DFT results

We ran a mean-field microkinetic model on RPBE//rev-vdW-DF2 (worse than guessing on published processes) on thermal ALD of Ni2Si on Ni-terminated δ-Ni2Si(100) (axes b < a < c) from Ni(tmeda)Cl2, then SiH3CH3 (doses: 10 Pa for 2 s then 100 Pa for 10 s, with 5 s purges, tmeda: tetramethylethylenediamine) (remark: this model missed its lab check; growth from the precursor alone may be false; the model has no sink for the precursor's carbon, so any that stays limits growth; some by-products' volatility is assumed; the precursor may be bound too weakly, as this method favours another spin; saturation is unsure, as dense layers rebuild the surface; self-limited growth, off the film's composition, with solid C favoured; the amount may depend on the film's assumed reach) and found that its net Ni growth per cycle at 300 °C is 18 atoms/nm², its net Si growth per cycle at 300 °C is 36 atoms/nm², its net Ni growth per cycle at 400 °C is 18 atoms/nm² and its net Si growth per cycle at 400 °C is 37 atoms/nm².

When thermal ALD of NiSi2 on Si-terminated NiSi2(111) from Ni(PF3)4, then Si2Cl6, then H2 (doses: 10 Pa for 2 s then 100 Pa for 10 s then 100 Pa for 10 s, with 5 s purges) is calculated with a mean-field microkinetic model on rev-vdW-DF2 (worse than guessing on published processes) (remark: this model missed its lab check; no growth of NiSi2; that may be false, as this functional puts deposition too far uphill), the net Ni growth per cycle at 100 °C is 0.00 atoms/nm², the net Si growth per cycle at 100 °C is 0.00 atoms/nm², the net Ni growth per cycle at 200 °C is 0.00 atoms/nm², the net Si growth per cycle at 200 °C is 0.00 atoms/nm², the net Ni growth per cycle at 300 °C is 0.00 atoms/nm² and the net Si growth per cycle at 300 °C is 0.00 atoms/nm².

When thermal ALD of NiSi on Ni/Si-terminated NiSi(111) from Ni(iPr-amd)2, then Si2Cl6, then H2 (doses: 10 Pa for 2 s then 100 Pa for 10 s then 100 Pa for 10 s, with 5 s purges, iPr-amd: N,N'-diisopropylacetamidinate) is calculated with a mean-field microkinetic model on RPBE//rev-vdW-DF2 (worse than guessing on published processes) (remark: this model missed its lab check; growth from the precursor alone may be false; the precursor already loosens a ligand as it lands; the model has no sink for the precursor's carbon, so any that stays limits growth; no growth of NiSi; that may be false, as this functional puts deposition too far uphill), the net Ni growth per cycle at 100 °C is 0.00 atoms/nm², the net Si growth per cycle at 100 °C is 0.00 atoms/nm², the net Ni growth per cycle at 200 °C is 0.00 atoms/nm², the net Si growth per cycle at 200 °C is 0.00 atoms/nm², the net Ni growth per cycle at 300 °C is 0.00 atoms/nm² and the net Si growth per cycle at 300 °C is 0.00 atoms/nm².